First-principles data

r2SCAN+rVV10 gives a WSe$_2$ multilayer of 6 layers stacked AbA CaC AbA BcB AbA BcB (stacking sequence read from the bottom up, capital letters denote anions) a van der Waals gap between the facing atomic planes of layers 1 and 2 from the bottom of 3.277 Å, a van der Waals gap between the facing atomic planes of layers 2 and 3 from the bottom of 3.267 Å, a van der Waals gap between the facing atomic planes of layers 3 and 4 from the bottom of 3.266 Å, a van der Waals gap between the facing atomic planes of layers 4 and 5 from the bottom of 3.266 Å and a van der Waals gap between the facing atomic planes of layers 5 and 6 from the bottom of 3.278 Å.
optB86b-vdW predicts that a 6-layer stack of MoS2 in AbA BcB AbA CaC AbA BcB stacking (sites lettered from the bottom, anions in capitals) (remark: not checked against measurements) has a van der Waals gap between the facing atomic planes of layers 1 and 2 from the bottom of 3.037 Å, a van der Waals gap between the facing atomic planes of layers 2 and 3 from the bottom of 3.035 Å, a van der Waals gap between the facing atomic planes of layers 3 and 4 from the bottom of 3.036 Å, a van der Waals gap between the facing atomic planes of layers 4 and 5 from the bottom of 3.036 Å and a van der Waals gap between the facing atomic planes of layers 5 and 6 from the bottom of 3.038 Å.
LDA predicts that a 4-layer stack of GaSe in AbbA CaaC AccA CaaC stacking (sites lettered from the bottom, anions in capitals) (remark: not checked against measurements) has a van der Waals gap between the facing atomic planes of layers 1 and 2 from the bottom of 3.097 Å, a van der Waals gap between the facing atomic planes of layers 2 and 3 from the bottom of 3.143 Å and a van der Waals gap between the facing atomic planes of layers 3 and 4 from the bottom of 3.144 Å.
LDA gives 4-layer GaS with AbbA CaaC AbbA BaaB stacking (stacking sequence read from the bottom up, capital letters denote anions) (remark: not checked against measurements) a van der Waals gap between the facing atomic planes of layers 1 and 2 from the bottom of 3.010 Å, a van der Waals gap between the facing atomic planes of layers 2 and 3 from the bottom of 3.007 Å and a van der Waals gap between the facing atomic planes of layers 3 and 4 from the bottom of 3.058 Å.
optB86b-vdW predicts that a 6-layer stack of BN in Ab Bc Ab Ca Bc Ca stacking (stacking sequence read from the bottom up, capital letters denote anions) (remark: not checked against measurements) has a van der Waals gap between the facing atomic planes of layers 1 and 2 from the bottom of 3.258 Å, a van der Waals gap between the facing atomic planes of layers 2 and 3 from the bottom of 3.249 Å, a van der Waals gap between the facing atomic planes of layers 3 and 4 from the bottom of 3.249 Å, a van der Waals gap between the facing atomic planes of layers 4 and 5 from the bottom of 3.247 Å and a van der Waals gap between the facing atomic planes of layers 5 and 6 from the bottom of 3.255 Å.